Computed values

Ru3NiGa4 [R-3m] was studied in SevenNet-l3i5 (machine-learned potential), where its lowest zone-center optical phonon frequency (negative if imaginary) equals 84.67 1/cm.